First-principles data

Compound, Space group, System, Functional, Result
CoPtNi2, I4/mmm, -, HSE06, density of states within about 0.2 eV of the Fermi level 0.457 states/eV per atom; spin polarisation near the Fermi level -57.49 %; largest spin moment on one atom 2.192 μB
Ti3Mo2, R-3m, "(0001) surface, 13.7 Å film", HSE12s, density of states within about 0.2 eV of the Fermi level 0.938 states/eV per atom